gas-phase reaction Mo(CO)5(N2) → Mo(CO)5 + N2; ωB97M(2)//PBE0-D3(BJ) (remark: this method missed its lab check); bond dissociation enthalpy at 298 K 86.8 kJ mol⁻¹
the gas-phase reaction Hf(OMe)3(OSiMe3) → Hf(OMe)3 + OSiMe3; CCSD(T)//PBE0-D3(BJ) (remark: not checked against measurements); bond dissociation enthalpy at 298 K 580.3 kJ mol⁻¹
gas-phase reaction SiMe2(NH2)2 → SiMe2(NH2) + NH2; r2SCAN-D4//PBE0-D3(BJ) (remark: not checked against measurements); bond dissociation enthalpy at 298 K 428.5 kJ mol⁻¹
the gas-phase reaction Ru(allyl)2 → Ru(allyl) + allyl; CCSD(T)//PBE0-D3(BJ) (remark: not checked against measurements; a ground state's spin is unsure; the program warned about an electronic state); bond dissociation enthalpy at 298 K 331.1 kJ mol⁻¹
gas-phase reaction InH2(NEtMe) → InH2 + NEtMe; r2SCAN-D4//PBE0-D3(BJ) (remark: not checked against measurements); bond dissociation enthalpy at 298 K 241.8 kJ mol⁻¹
the gas-phase reaction PbEt → Pb + Et; PBE0-D3(BJ) (remark: spin-orbit coupling is treated only roughly); bond dissociation enthalpy at 298 K 118.9 kJ mol⁻¹; reaction entropy at 298 K and 1 bar 115 J/(mol K)
gas-phase reaction ZrCp2Et2 → ZrCp2Et + Et; r2SCAN-D4//PBE0-D3(BJ) (remark: not checked against measurements); bond dissociation enthalpy at 298 K 197.7 kJ mol⁻¹
gas-phase reaction TiCp2Cl2 → TiCpCl2 + Cp; r2SCAN-D4//PBE0-D3(BJ) (remark: not checked against measurements); bond dissociation enthalpy at 298 K 233.8 kJ mol⁻¹
gas-phase reaction SbH2(nPr) → SbH2 + nPr; ωB97M-V//PBE0-D3(BJ); bond dissociation enthalpy at 298 K 225.7 kJ mol⁻¹; Gibbs free energy of reaction at 298 K and 1 bar 173 kJ mol⁻¹; Gibbs free energy of reaction at 500 K and 1 bar 137 kJ mol⁻¹; Gibbs free energy of reaction at 700 K and 1 bar 101 kJ mol⁻¹
gas-phase reaction Si(OMe)3(OPh) → Si(OMe)3 + OPh; r2SCAN-D4//PBE0-D3(BJ) (remark: not checked against measurements); bond dissociation enthalpy at 298 K 414.5 kJ mol⁻¹
gas-phase reaction BBr3(NHMe2) → BBr3 + HNMe2; ωB97M(2)//PBE0-D3(BJ) (remark: this method missed its lab check); bond dissociation enthalpy at 298 K 149.3 kJ mol⁻¹
gas-phase reaction SbCl2(OtBu) → SbCl2 + OtBu; ωB97M-V//PBE0-D3(BJ) (remark: not checked against measurements); bond dissociation enthalpy at 298 K 300.5 kJ mol⁻¹; Gibbs free energy of reaction at 298 K and 1 bar 246 kJ mol⁻¹; Gibbs free energy of reaction at 500 K and 1 bar 207 kJ mol⁻¹; Gibbs free energy of reaction at 700 K and 1 bar 168 kJ mol⁻¹